Calculated properties

## reaction Ir(cod)(Cp)* + O* → Ir(Cp)* + cyclo[CH(O)CH2CH2CHCHCH2CH2CH]* on Ir(100), cod: 1,5-cyclooctadiene
r²SCAN+rVV10//rev-vdW-DF2 results
remark: the same calculation in rev-vdW-DF2 missed its lab check; the path may rise further; only an estimate, as no saddle converged
activation barrier from reactants adsorbed at infinite separation: 2.14 eV

## reaction RhCl(PF3)2* + Si* → Rh(PF3)2* + SiCl* on Rh(211) precovered with 4.5 Si per nm², lateral cell area: 1.78 nm²
RPBE//rev-vdW-DF2 results
remark: a bond is so stretched that an adsorbate may be little more than its pieces; it may split as it lands
activation barrier from reactants adsorbed at infinite separation: 0.85 eV

## Ru(acac)3(ads) + H(ads) → Ru(acac)2(ads) + Hacac(ads) on Ru(10-15), Hacac: acetylacetone (enol), acac: acetylacetonate
r²SCAN+rVV10//rev-vdW-DF2 results
remark: the same calculation in rev-vdW-DF2 missed its lab check; the path may rise further; the barrier may be far too high, as the path may not begin at the reactant's lowest pose; only an estimate, as no saddle converged
activation barrier from reactants adsorbed at infinite separation: 0.54 eV

## the reaction ZrCl4* + Al* → ZrCl3* + AlCl* on Al-terminated D023-ZrAl3(110)
r²SCAN+rVV10//rev-vdW-DF2 results
remark: the same calculation in rev-vdW-DF2 missed its lab check; the saddle is only one stage's, and another may be higher; the barrier may be too low, as DFT didn't follow the whole path; DFT didn't follow the whole path
activation barrier from reactants adsorbed at infinite separation: 1.14 eV